Simulation summary

[r2SCAN] monoclinic Sc4TiC4 in C2/m, #12: shear elastic modulus = 84 GPa, E = 203 GPa
[r2SCAN] rhombohedral AlTi3Si3O12N in R3, #146: shear elastic modulus = 86 GPa, E = 216 GPa